First-principles data

## C49 ZrSi$_2$
DFT (r2SCAN) results
r2SCAN resistivity of a square wire of width 8 nm at 300 K: 32.0 uOhm cm

## hexagonal Sc$_2$H$_2$S (#194)
DFT (r2SCAN) results
r2SCAN resistivity of a square wire of width 8 nm at 300 K: 49.4 uOhm cm

## AuCd-type MoPt
DFT (r2SCAN) results
r2SCAN resistivity of a square wire of width 8 nm at 300 K: 17.5 uOhm cm

## Ni5Be3Si4 (R-3m)
DFT (r2SCAN) results
r2SCAN resistivity of a square wire of width 8 nm at 300 K: 22.3 uOhm cm

## C16 CuAl$_2$
DFT (r2SCAN) results
r2SCAN resistivity of a square wire of width 8 nm at 300 K: 13.6 uOhm cm

## trigonal Ca$_3$Rh$_2$H$_9$ (#164)
DFT (r2SCAN) results
r2SCAN resistivity of a square wire of width 8 nm at 300 K: 71.8 uOhm cm

## γ-TiCu (P4/nmm)
DFT (r2SCAN) results
r2SCAN resistivity of a square wire of width 8 nm at 300 K: 27.5 uOhm cm

## tetragonal ZrNiAl$_5$ (#123)
DFT (r2SCAN) results
r2SCAN resistivity of a square wire of width 8 nm at 300 K: 28.9 uOhm cm